Simulation summary

compound, space group, system, theory, remark, result
monoclinic hafnium dioxide, "P21/c, monoclinic", "B dopant on a Hf site, energetically preferred configuration in each charge state", r2SCAN, the supercell may bias an open shell's anisotropy; not checked against measurements, lowest principal value of the force dipole tensor at defect charge q = 0 (positive when it dilates the crystal) -2.1 eV; second-largest principal component of the elastic dipole tensor for charge state 0 (positive if the defect expands the lattice) 2.9 eV; maximum eigenvalue of the elastic dipole tensor P_ij for q = 0 (positive = expansive) 4.3 eV
alpha-aluminium oxide, "R-3c, rhombohedral", "aluminum–oxygen divacancy, energetically preferred configuration in each charge state", DD-r2SCAN, not checked against measurements, "lowest principal value of the defect elastic dipole, q = -1, Fermi energy at the valence-band maximum (expansion positive) 2.3 eV; median eigenvalue of P_ij for q = -1 and E_F = E_v (positive = lattice expansion) 5.7 eV; largest elastic dipole eigenvalue at charge -1, Fermi energy at the valence-band maximum (positive if the lattice expands) 14.2 eV"
4H-SiC, P63mc, "interstitial B, in its lowest form at each charge", HSE06, not checked against measurements, "lowest principal value of the defect elastic dipole, q = +2, Fermi energy at the valence-band maximum (expansion positive) 3.1 eV; median eigenvalue of P_ij for q = +2 and E_F = E_v (positive = lattice expansion) 3.1 eV; largest elastic dipole eigenvalue at charge +2, Fermi energy at the valence-band maximum (positive if the lattice expands) 5.2 eV"
diamond cubic silicon, -, "substitutional Be atom, energetically preferred configuration in each charge state", r2SCAN, -, "lowest principal value of the defect elastic dipole, q = -1, Fermi energy at the valence-band maximum (expansion positive) -8.9 eV; median eigenvalue of P_ij for q = -1 and E_F = E_v (positive = lattice expansion) -1.7 eV; largest elastic dipole eigenvalue at charge -1, Fermi energy at the valence-band maximum (positive if the lattice expands) -1.7 eV"
wurtzite aluminum nitride, -, "Si interstitial, most stable configuration on the diffusion path", r2SCAN, depends on the cell's size; a rival form or path lies close; not checked against measurements, "lowest principal value of the defect elastic dipole, q = +4, Fermi energy at the valence-band maximum (expansion positive) -2.9 eV; median eigenvalue of P_ij for q = +4 and E_F = E_v (positive = lattice expansion) -0.8 eV; largest elastic dipole eigenvalue at charge +4, Fermi energy at the valence-band maximum (positive if the lattice expands) 30.6 eV"